First-principles data

Calculations on Mn2GeAs3 (space group Cc) with r²SCAN yield a D$_{calc}$ of 4.75 g/cm3, a formation energy with respect to competing phases of 146 meV/atom, a cohesive energy of the solid of 3.33 eV atom⁻¹ and a N(E$_{F}$) of 0.25 per eV per atom.

With r²SCAN+U+rVV10, we obtain for CoMoCl$_{5}$ (space group C222$_{1}$, orthorhombic) a magnetization M of 0.00 μ_B/atom.

Calculations on SiO2 (space group P21/c) with GGA-PBE yield a D$_{calc}$ of 4.19 g/cm3, a formation energy with respect to competing phases of 243 meV/atom and a cohesive energy of the solid of 6.14 eV atom⁻¹. Experimentally, SiO2 (phase not stated) has a density of 2.65 g/cm³ (crystalline) and a cohesive energy of 1857 kJ/mol (atomisation enthalpy).

With r²SCAN, we obtain for Ba$_{2}$GaSi$_{3}$ (space group Pmm2, orthorhombic) a volume of 25.8 A^3/atom.